According to r2SCAN+rVV10, C12H23PSe (P-1) has a formation enthalpy of -0.2 eV atom⁻¹.
According to DFT-r2SCAN, Ru2GaP (ruthenium gallium phosphide) (No. 123) has a formation enthalpy of -0.4 eV atom⁻¹.
According to DFT-r2SCAN, Ca6Bi2ON (No. 225) has a formation enthalpy of -1.5 eV atom⁻¹.
According to DFT-r2SCAN, NaC2O2 (No. 14) has a formation enthalpy of -1.1 eV atom⁻¹.
According to DFT-r2SCAN, orthorhombic Ti2NbAl has a formation enthalpy of -0.3 eV atom⁻¹.
At the r2SCAN+rVV10 level, KNb2PS10 (No. 29) shows a formation enthalpy of -0.9 eV atom⁻¹.
At the r2SCAN+U level, SrFeCr2O8 (C2/m) shows a formation enthalpy of -2.0 eV atom⁻¹.
According to DFT-r2SCAN, intermetallic Ta2NbFe8Al (No. 156) has a formation enthalpy of -0.1 eV atom⁻¹.
At the DFT-r2SCAN level, PdPt9Zn2 (P4/mmm) shows a formation enthalpy of -0.3 eV atom⁻¹.
At the DFT-r2SCAN level, MnNi6Zn (P-6m2) shows a formation enthalpy of -0.1 eV atom⁻¹.
At the DFT-r2SCAN level, Au6Sn12Ge (gold tin germanide) (No. 148) shows a formation enthalpy of 0.0 eV atom⁻¹.
According to DFT-r2SCAN, CaCe2RhPt2Pb3 (No. 38) has a formation enthalpy of -0.9 eV atom⁻¹.
According to r2SCAN+rVV10, DyBiBr6 (dysprosium bismuth bromide) (No. 5) has a formation enthalpy of -1.5 eV atom⁻¹.
At the DFT-r2SCAN level, intermetallic La2PtIn3 (No. 194) shows a formation enthalpy of -0.8 eV atom⁻¹.
At the DFT-r2SCAN level, SrMg2MoN4 (strontium magnesium molybdenum nitride) (No. 31) shows a formation enthalpy of -1.0 eV atom⁻¹.
According to DFT-r2SCAN, Mg2ScO2(PO4) (C2/c) has a formation enthalpy of -3.0 eV atom⁻¹.